{"formula": "MgGa₂SiN₄", "sg": "Pmm2", "xc": "DFT-PBEsol", "remark": "without LO-TO splitting", "top optical phonon [cm⁻¹]": 880}